First-principles data

## W2Mo3S9Se (Cm), sheet, 1 layer
r2SCAN results
remark: doubtful
CBM depth below vacuum: 4.07 eV

## (110)-oriented orthorhombic CuSc₂Y surface (Cmcm, #63), 4.2 Å film
HSE06 results
calculated band gap: 0.00 eV

## ZnTi₂N MAX phase, Pb replacing Ti, 1 in 16
HSE06 results
substitution energy E_sub: 3.65 eV

## (101̄1)-oriented trigonal PbCa₂Br₆ surface (P3̄1m, #162), 9.0 Å film
PBEsol+D3(BJ) results
remark: doubtful: it includes the strain energy of another functional's geometry
surface energy σ: 0.34 J m⁻²

## trigonal Cd₅MgSTe₅ (P3m1, #156), neutral Cd-on-Te antisite (site 1 of 5), 36-atom cell
B1WC results
remark: doubtful
total spin moment ms of the cell: 2 Bohr magnetons

## MnWO4 (P-1)
PBEsol results
a: 4.653 Å
length of lattice vector b: 5.540 Å
c: 5.568 Å

## orthorhombic ordered Mo₀.₁₂₅W₀.₈₇₅N (Imm2, #44)
r2SCAN+D3(BJ)-ATM results
remark: doubtful: it includes the strain energy of another functional's geometry
formation energy: -0.34 eV/atom

## tetragonal GaCa₂Sr (P4/mmm, #123)
PET-OMat-S (machine-learned potential) results
remark: without LO-TO splitting
highest-frequency Γ mode without LO–TO splitting: 160 cm^-1

## tetragonal PtRu (P4/nmm, #129)
r2SCAN+rVV10 results
DOS near EF (about ±0.4 eV): 0.856 states/eV per atom

## cubic GaNiRhMn (F4̄3m, #216)
MACE-MPA-0 (machine-learned potential) results
lowest Γ-point phonon frequency excluding acoustic modes (imaginary reported as negative): 172.7 cm^-1

## (110)-oriented cubic BiRb₃ surface, 15.8 Å film
r2SCAN+SOC results
remark: doubtful
E_vac − EF: 2.34 eV

## (110)-oriented monoclinic ordered SnSe₀.₂₅Te₀.₇₅ surface (P2/c, #13), 11.1 Å film
HSE06 results
CBM depth below vacuum: 3.57 eV

## (100)-oriented tetragonal Ga₂PdRhLa surface (P4/nmm, #129), 4.3 Å film
vdW-DF3-opt2 results
DOS near EF (about ±0.2 eV): 0.467 states/eV per atom

## monoclinic AlGa₃InAs₃Sb₂ (Cm, #8)
PBEsol results
formation energy: -0.20 eV/atom

## orthorhombic Fe₈ReCo₇ (Cmmm, #65), middle pair
r2SCAN+rVV10 results
DOS near EF (about ±0.4 eV): 0.468 states/eV per atom
spin polarization ratio near the Fermi energy: -24.90 %
total spin moment ms of the cell: 73.45 Bohr magnetons
maximum site-projected spin moment: 3.161 Bohr magnetons

## (001)-oriented tetragonal MoAl₂O₆ surface (P4₂/mnm, #136), 4.3 Å film
HSE06 results
calculated smallest direct gap: 3.406 eV

## hexagonal Al₂GaP₃ (P6₃mc, #186), neutral P vacancy (next to 4 Al), 36-atom cell
HSE06 results
calculated largest gap near EF: 1.289 eV
calculated E_LUMO − E_HOMO: 0.000 eV
total spin moment ms of the cell: 1 Bohr magnetons
maximum site-projected spin moment: 0.072 Bohr magnetons

## Ga3AlNAs3 (Pmm2), Ti substituting for Ga (site 3 of 3), 1 in 12
SOGGA11 results
total spin moment ms of the cell: 0.961 Bohr magnetons
maximum site-projected spin moment: 0.631 Bohr magnetons

## (101̄0)-oriented trigonal LaLi₃As₂ surface (P3̄m1, #164), 18.7 Å film
r2SCAN+D3(BJ) results
ionization potential: 4.07 eV

## tetragonal Al₅RuMo₂ (P4/mmm, #123), Fe replacing Ru, 1 in 4
HSE06 results
spin polarization ratio near the Fermi energy: -4.92 %
maximum site-projected spin moment: 2.930 Bohr magnetons

## (100)-oriented orthorhombic ordered GaAs₀.₅Sb₀.₅ surface (Pmn2₁, #31), 4.2 Å film
HSE06 results
CBM depth below vacuum: 3.60 eV

## La4CSe3 (P2/c)
PET-OMat-S (machine-learned potential) results
bulk modulus: 69 GPa

## orthorhombic V₂Mg₃O₈ (Cmce, #64)
HISS results
calculated largest gap near EF: 5.842 eV
calculated E_LUMO − E_HOMO: 5.842 eV
measured: optical gap 3.85 eV (fundamental absorption boundary, optical absorption)

## tetragonal PdTeI (P4₂/mmc, #131)
HSE06 results
calculated band gap: 0.00 eV

## ZrO2 (Pca21), (110) surface, 10.9 Å film
PBEsol results
surface energy σ: 1.53 J m⁻²
measured: ZrO2 (monoclinic, P21/c): mean surface energy 2.9 J/m² (surface enthalpy, hydrated surface, averaged over facets, calorimetry on nanoparticles)

## (101̄0)-oriented hexagonal InAuNi₂ surface (P6mm, #183), 10.2 Å film
r2SCAN results
mean NN distance: 2.501 Å
extent of the slab's atomic coordinates along the surface normal: 8.687 Å
smallest interatomic separation: 2.396 Å

## orthorhombic CoTeBr (Pmmn, #59), sheet, 1 layer
MVS results
net magnetic moment μ: 0.06 μ_B/atom

## V2Se3 (P21/m), (010) surface, 9.8 Å film
PBEsol results
DOS near EF (about ±0.2 eV): 0.631 states/eV per atom

## V3Ni (Pm-3n), Ti substituting for V, 1 in 24
r2SCAN results
a: 4.646 Å
average of the 14 shortest interatomic distances from the doping site: 2.724 Å
ΔV/V (per-atom volumes): 0.697 %

## tetragonal Al₃Y₅C₄ (P4/mbm, #127), Si replacing C (next to 1 Al), 1 in 16
r2SCAN-L results
DOS near EF (about ±0.4 eV): 0.307 states/eV per atom

## tetragonal ZnY₄Se₃ (I4/mmm, #139), neutral Y vacancy (next to 5 Se and 1 Zn), 32-atom cell
r2SCAN results
mean outward relaxation of the nearest neighbours around the defect: 0.001 Å
displacement d_max of the most displaced host atom: 0.097 Å

## (100)-oriented monoclinic Ni₂Pt₄Co₃ surface (C2/m, #12), 7.8 Å film
PBEsol results
surface energy σ: 2.41 J m⁻²